Simulation summary

DFT-PBEsol gives Pd₂P₄SO₁₁ (P2) a static dielectric constant ε0 of 5.4.
DFT-PBEsol predicts that MgSnP2 (I-42d) (+3.6% uniaxial strain along [110], other dimensions held) (remark: doubtful) has a static dielectric constant ε0 of 12.5.
When unstrained TiO2 (rutile, P42/mnm) is measured, the static permittivity is 100 (298 K). DFT-PBEsol predicts that ramsdellite TiO2 (Pnma) (+2.4% biaxial strain in the (100) plane) has a static dielectric constant ε0 of 159.1.
DFT-PBEsol predicts that KGeO₆I (P312) (under uniaxial strain of +1.2% in the [1-100] direction) has a static dielectric constant ε0 of 7.6.
DFT-PBEsol predicts that discandium trisulfide (C2/m) (under uniaxial strain of -0.75% in the [010] direction) (remark: doubtful) has a static dielectric constant ε0 of 20.6.
DFT-r2SCAN predicts that K₂SiGeH₆ (Pm) has a static dielectric constant ε0 of 6.8.
DFT-PBEsol gives Ba₃OS₂ (P-3m1) a static dielectric constant ε0 of 41.2.
r2SCAN+D3(BJ)-ATM gives CdRb₂F₄ (I4/mmm) (-0.8% equibiaxial strain in (001)) a static dielectric constant ε0 of 9.3.
DFT-PBEsol predicts that CaO3 (Aea2) has a static dielectric constant ε0 of 9.6.
DFT-r2SCAN gives ZnNa₂SiS₂Se₂ (Fmm2) (+2.4% equibiaxial strain in (010)) a static dielectric constant ε0 of 7.8.
DFT-PBEsol predicts that CaSr₂BaTe₄ (P2/m) (+1% equibiaxial strain in (100)) has a static dielectric constant ε0 of 13.2.
DFT-PBEsol gives TiZrSr₂N₄ (P4mm) (remark: doubtful: two programs disagree under PBEsol) a static dielectric constant ε0 of 26.9.
In experiments on ZnS (sphalerite, F-43m), the static permittivity is 8.32 (single crystal, clamped (constant strain)). DFT-PBEsol gives 4H-zinc monosulfide (under uniaxial strain of +2% in the [11-20] direction) a static dielectric constant ε0 of 9.0.
DFT-PBEsol gives CuLa₂AsS₅ (Ima2) a static dielectric constant ε0 of 35.2.
BLYP gives InK₃Cl₆ (R-3) a static dielectric constant ε0 of 6.7.
PBEsol+D3(BJ)-ATM predicts that MgSnF6 (Fm-3m) has a static dielectric constant ε0 of 4.8.